DFT results

orthorhombic Ag<sub>2</sub>CrO<sub>4</sub> by HSE06 => theoretical E<sub>g</sub> (direct) 2.97 eV, density ρ 5.44 g/cm³, energy above the convex hull of competing phases 16 meV/atom; vs observed: density = 5.6 g/cm³
TiGe<sub>4</sub>Te<sub>5</sub> in Cm by r²SCAN+D4 => average volume per atom 27.4 Å³/atom
Be<sub>3</sub>WN<sub>4</sub> in Pmn2<sub>1</sub> by HSE06 => theoretical E<sub>gap</sub> 4.11 eV
Pt<sub>2</sub>As in P6<sub>3</sub>/mmc, (11-22) surface plane by r²SCAN => electron work function 5.18 eV
Mo<sub>2</sub>TcGe<sub>3</sub>Si<sub>3</sub> in Cmme by r²SCAN => theoretical E<sub>gap</sub> 0.00 eV
Bi<sub>3</sub>NbV<sub>2</sub>O<sub>12</sub> in P-4 by r²SCAN => average volume per atom 13.3 Å³/atom
La2C2N in C2/m by r²SCAN+rVV10 => E<sub>surf</sub> for the lowest-energy termination of the most easily formed face 0.81 J m⁻², work function ϕ of the energetically favoured termination of the easiest-to-form crystal face 2.27 eV
Li<sub>6</sub>Be<sub>2</sub>O<sub>5</sub> in P-1 by r²SCAN => shear modulus G 58 GPa, Young's modulus 142 GPa